compound  symmetry  case  theory  result
AgCu4Al5  C2/m  under uniaxial strain of +3.6% in the [010] direction  r²SCAN  density of states within about 0.2 eV of the Fermi level 0.203 states/eV per atom; energy relative to the unstrained cell 9.443 meV/atom; uniaxial stress, positive in tension 5.844 GPa
Cr2SeTe  Pmn21  under uniaxial strain of +2.4% in the [100] direction  PBEsol  density of states within about 0.2 eV of the Fermi level 0.704 states/eV per atom; largest spin moment on one atom 3.273 μB; energy relative to the unstrained cell 1.682 meV/atom; uniaxial stress, positive in tension 1.116 GPa